With r2SCAN+D3(BJ)-ATM+SOC, we obtain for C_i× in Al7Ag2Ca3 (No. 166) (48-atom supercell, referenced to the pure elements) a formation enthalpy of 1.79 eV.